Calculated properties

compound; theory; shortest interatomic distance to Pd at the top of the lowest hopping barrier [Å]; perpendicular height at the transition state for the most favourable hop, referenced to the clean surface's highest atom [Å]; Bader charge in the transition state (TS) of the easiest hop [e]; magnitude of the adatom's Hirshfeld magnetic moment (spin only) at the easiest hop's transition state [μB]
individual Na atom on the (100) surface of Pd; PBEsol; 2.78; 2.36; 0.83; 0.00